DFT results

tetragonal ZnBeTe₂(102) (I4̄2d), terminated by Te over Zn₂Be₂Te₂, from the bulk band edges; r2SCAN+rVV10; electron affinity 3.1 eV
tetragonal Zn₂SnSiP₄(001) (I4̄), terminated by a half-occupied layer of P over ZnSi, from the bulk band edges; DFT (r2SCAN); electron affinity 4.4 eV
rhombohedral MgHfN₂(101̄4) (R3̄m), terminated by MgHfN₂ over MgHfN₂, from the bulk band edges; DFT (r2SCAN); electron affinity 2.7 eV
cubic ordered Mg₀.₂₅Zn₀.₇₅S(210) (P4̄3m), terminated by a half-occupied layer of Zn over a half-occupied layer of S, Zn (out of MgZn) and 2 S, from the bulk band edges; hybrid DFT (HSE06); electron affinity 3.0 eV
monoclinic Li₂Ti₆O₁₃(201̄) (C2/m), terminated by Li (out of LiO) over O, O (out of LiO) and Ti, from the bulk band edges; hybrid DFT (HSE06); electron affinity 2.4 eV
hexagonal BaGa₄O₇(101̄1) (P6₃/m), terminated by O over O and Ga, from the bulk band edges; DFT (r2SCAN); electron affinity 3.0 eV
rhombohedral LiNO₃(101̄4) (R3̄c), terminated by O over LiNO, from the bulk band edges; hybrid DFT (HSE06); electron affinity 3.5 eV
orthorhombic SrCu₂S₂(210) (Pnma), terminated by Cu over Cu and Sr, from the bulk band edges; hybrid DFT (HSE06); electron affinity 2.6 eV
orthorhombic Sr₂CuF₆(110) (Cmce), terminated by a half-occupied layer of F over Sr, from the bulk band edges; DFT (r2SCAN); electron affinity 3.7 eV
monoclinic Y₂OS₂(100) (P2₁/c), terminated by S over Y, from the bulk band edges; hybrid DFT (HSE06); electron affinity 2.1 eV
rhombohedral La₃Mn₂Sb₃O₁₄(101̄4) (R3̄m), terminated by a half-occupied layer of O over La₂Sb₂O₆, from the bulk band edges; hybrid DFT (HSE06); electron affinity 3.8 eV
rhombohedral Sr₃MoO₆(112̄0) (R3̄), terminated by SrO (out of SrO₂) over SrO₂, 2 O, 2 Mo, 2 O, SrO₂, SrO₂ and 2 Sr, from the bulk band edges; DFT (r2SCAN); electron affinity 2.1 eV
MgHgTe2 (R3m), (11-20) surface, ending in MgHgTe2 over MgHgTe2, from the bulk band edges; hybrid DFT (HSE06); electron affinity 4.6 eV
monoclinic Cd₂Ge₂As₃P(110) (C2), terminated by a half-occupied layer of As over Cd, from the bulk band edges; r2SCAN+rVV10; electron affinity 4.1 eV
hexagonal CaZnOS(112̄0) (P6₃mc), terminated by CaZnOS over CaZnOS, from the bulk band edges; DFT (r2SCAN); electron affinity 1.9 eV
tetragonal Hg₃BeS₄(110) (I4̄2m), terminated by S over 2 Hg, from the bulk band edges; DFT (r2SCAN); electron affinity 5.3 eV
hexagonal Cs₃Nb₂Cl₉(0001) (P6₃/mmc), terminated by Cs over 3 Cl, from the bulk band edges; hybrid DFT (HSE06); electron affinity 3.3 eV
clinopyroxene SrCoGe₂O₆(010), terminated by 2 O over Sr, from the bulk band edges; hybrid DFT (HSE06); electron affinity 3.2 eV
rock-salt CdS (Fm-3m), (311) surface, ending in half a plane of S over Cd, from the bulk band edges; hybrid DFT (HSE06); electron affinity 4.8 eV [measured: CdS (P63mc): electron affinity = 4.5 eV]
Ag2TiO3 (C2/c), (31-1) surface, ending in half a plane of O over half a plane of O and Ag, from the bulk band edges; DFT (r2SCAN); electron affinity 4.6 eV
TeSeO4 (Cc), (150) surface, ending in Se over O, from the bulk band edges; hybrid DFT (HSE06); electron affinity 3.2 eV
trigonal SrIrTeO₆(101̄1) (P312), terminated by O over O and Te, from the bulk band edges; hybrid DFT (HSE06); electron affinity 4.8 eV
Mg4NiO5 (C2/m), (31-2) surface, ending in Mg4NiO5 over Mg4NiO5, from the bulk band edges; hybrid DFT (HSE06); electron affinity 0.3 eV
tetragonal Ag₂InGaSe₄(110) (I4̄), terminated by Se over AgIn, from the bulk band edges; hybrid DFT (HSE06); electron affinity 4.8 eV
rhombohedral NaSr₃TaO₆(112̄0) (R3̄c), terminated by 2 Sr over 2 O, from the bulk band edges; hybrid DFT (HSE06); electron affinity -0.9 eV
triclinic NbS₂F₂(102̄) (P1̄), terminated by a half-occupied layer of S over a half-occupied layer of S and F, from the bulk band edges; r2SCAN+rVV10; electron affinity 4.0 eV
stannite Cu2MnSnSe4 (I-42m), (103) surface, ending in half a plane of Mn over Se, from the bulk band edges; DFT (r2SCAN); electron affinity 5.1 eV
Ca4ZrN4 (P-1), (133) surface, ending in Ca4ZrN4 over Ca4ZrN4, from the bulk band edges; hybrid DFT (HSE06); electron affinity 0.9 eV
cubic ordered In₀.₈₇₅Al₀.₁₂₅As(100) (F4̄3m), terminated by a half-occupied layer of In over 4 As, from the bulk band edges; hybrid DFT (HSE06); electron affinity 4.2 eV
trigonal Ca₉Sn₃O₂(101̄0) (P3̄m1), terminated by 2 Ca over CaSnO, 2 Ca and CaSnO, from the bulk band edges; DFT (r2SCAN); electron affinity 3.0 eV
monoclinic Y₂CoCrO₆(010) (P2₁/c), terminated by 2 O over Y, from the bulk band edges; r2SCAN+U; electron affinity 3.8 eV
monoclinic CuSi₂P₃(110) (Cc), terminated by Cu over P and Cu, from the bulk band edges; DFT (r2SCAN); electron affinity 4.1 eV